We ran PBEsol on titanium on the zirconium site (next to 3 Ir and 4 P) in Zr2IrP (zirconium iridium phosphide) (P-1) (sublattice concentration 1/16) and found that its density of states within about 0.4 eV of the Fermi energy is 0.710 states/eV per atom.
We ran PBEsol on a neutral vacant nitrogen site in Zr5Ge3N (P6_3/mcm) (36 atoms/cell) and found that its density of states within about 0.4 eV of the Fermi energy is 0.478 states/eV per atom.
When Mg3Ir2RhIn3 (P-62m) is calculated with HSE06, the density of states within about 0.4 eV of the Fermi energy is 0.310 states/eV per atom.
When silver on the gold site (next to 6 Al and 3 Sc) in Sc-Au-Al compound ScAuAl (P-62c) (sublattice concentration 1/12) is calculated with PBEsol (remark: doubtful: the cells may differ in a second way, such as a distortion that only some of them made, so their differences needn't come from the stated change), the density of states within about 0.4 eV of the Fermi energy is 0.377 states/eV per atom.
When a neutral vacant platinum site in Ti3PtSi4 (titanium platinum silicide) (Pm) (32 atoms/cell) is calculated with PBEsol, the density of states within about 0.4 eV of the Fermi energy is 0.587 states/eV per atom.
When the Fe-Ni-Pt-In compound Fe3Ni3Pt8In2 (Fmm2) is calculated with r2SCAN+rVV10, the density of states within about 0.4 eV of the Fermi energy is 0.546 states/eV per atom, the spin polarization near EF is -46.10 % and the max. atomic spin moment ms is 3.449 μB.
When a neutral vacant nitrogen site (next to 1 Al) in In4Al2N5As (Cm) (36 atoms/cell) is calculated with r2SCAN, the density of states within about 0.4 eV of the Fermi energy is 0.134 states/eV per atom.
When a neutral indium-on-gallium antisite defect (site 1 of 2) in InGaSb2 (indium gallium antimonide) (R3m) (32 atoms/cell) is calculated with PBEsol, the density of states within about 0.4 eV of the Fermi energy is 0.069 states/eV per atom.
We ran LDA on In substituting for Sn (site 3 of 3) in NbSn3S7Se (P3m1) (1 in 9) and found that its density of states within about 0.4 eV of the Fermi energy is 0.351 states/eV per atom.
We ran PBEsol on hafnium on the tantalum site (8-fold site) in Ta-Nb-W compound Ta2NbW4 (Cm) (sublattice concentration 1/8) and found that its density of states within about 0.4 eV of the Fermi energy is 0.692 states/eV per atom.
When a neutral vacant gallium site (site 6 of 8) in Ga8As3Sb5 (P1) (32 atoms/cell) is calculated with PBEsol, the density of states within about 0.4 eV of the Fermi energy is 0.235 states/eV per atom.
We ran rVV10 on MnFe4Ge3 (manganese iron germanide) (Im-3m) and found that its density of states within about 0.4 eV of the Fermi energy is 0.675 states/eV per atom, its spin polarization near EF is 49.89 %, its Voigt–Reuss–Hill shear modulus is 97.99 GPa, its polycrystalline Young's modulus (Hill) is 252.2 GPa, its elastic constant C11 is 297.9 GPa and its elastic constant C12 is 147.4 GPa.